Calculated properties

Hg2ZnO3 (Cmc21), (100) surface, 10.5 Å film / HSE06 / ionisation energy 5.9 eV
NbO3Sr (#140), (100) face, 8.5 Å film / HSE06 / work function φ 2.6 eV